{"formula": "P42/nmc tetragonal Hf0.5Zr0.5O2, Sr on 6.25% of cation sites, compensating O vacancies on 3.12% of O sites", "case": "clamped to the polar phase's (111) plane at -2% biaxial strain, in its own lowest orientation, one quasi-random Hf15Zr15Sr2O62 cell", "xc": "LDA", "remark": "not checked against measurements; the tetragonal cell is distorted, and is tetragonal only on average", "calculated bandgap (counting any defect levels) [eV]": 3.95}